r²SCAN+U predicts that Sr3MnTc2O8 (space group Pmc2_1, No. 26) has a computed energy gap of 1.6 eV.
r²SCAN gives Li3Y2Ni2Sb3 (space group Imm2) (no spin) a mean atomic volume of 20 Å³ per atom.
r²SCAN predicts that EuTcH8 (space group I4mm) has a maximum local magnetic moment of 6.55 μB, a saturation magnetic polarisation J_s of 0.79 T, an absolute value of the spin polarization at E_F of 100 % and a min(E_non-FM) − E_FM of 39 meV per magnetic atom.
r²SCAN gives LaNiSn (space group Pnma, No. 62) a net magnetization of 0.0 Bohr magnetons per atom.